First-principles data

Ta3Nb2W (Cmmm); WC (remark: doubtful: it includes the strain energy of another functional's geometry); E_f: -0.03 eV per atom
Cr4Se5S3 (Cm); r²SCAN+rVV10; E_f: -0.55 eV per atom
Mg2Ge (P-62m); HSE06 (remark: doubtful: it includes the strain energy of another functional's geometry); E_f: -0.24 eV per atom [expt.: Mg2Ge (Fm-3m): formation enthalpy = -115 kJ/mol (298 K, derived from thermodynamic data)]
Sc2SbBi (P63/mmc); r2SCAN; E_f: -1.01 eV per atom
Nb2TiNi (P4mm); WC (remark: doubtful: it includes the strain energy of another functional's geometry); E_f: -0.10 eV per atom
RuAu3 (Pm-3m); r2SCAN; E_f: 0.46 eV per atom
AlGaAsSb (Cc); HSE06; E_f: -0.39 eV per atom
MgLa2Hg3 (P4/mmm); r²SCAN+D3(BJ); E_f: -0.49 eV per atom
MgSn2Bi2 (Cmc21); LDA (remark: doubtful: it includes the strain energy of another functional's geometry); E_f: -0.05 eV per atom
HgZn3OTe3 (R3m); SevenNet-l3i5 (machine-learned potential); E_f: -0.36 eV per atom
BaSr4O5 (C2/m); PBEsol; E_f: -2.75 eV per atom
Mg2ZnCdS4 (I-4); PET-MAD-S 1.6 (machine-learned potential); E_f: -1.29 eV per atom